Simulation summary

BEEF-vdW gives scheelite lithium yttrium fluoride a v_L of 5.68 km/s, a shear sound velocity of 3.00 km/s and a Debye temperature of 427 K. When Na (Im-3m) is measured, the longitudinal speed of sound is 3310 m/s (bcc), the transverse speed of sound is 1620 m/s and the Debye temperature is 159 K (calorimetric, fit to specific heat near half the Debye temperature). AM05 predicts that Na in Im-3m has a v_L of 3.30 km/s, a shear sound velocity of 1.65 km/s and a Debye temperature of 151 K.